Calculated properties

HSEsol run on AgInAl4Se8 in C2 finished: energy of formation = -0.9 eV/atom